r²SCAN gives the (0001) surface of PbSnNb2S4 [#156] an E_surf of 0.07 J m⁻².
r2SCAN+rVV10 predicts that K3BiS4 [#217] has a D_calc of 3.34 g/cm^3, an energy relative to competing phases of 113 meV/atom and a cohesive energy Ec of 3.12 eV/atom.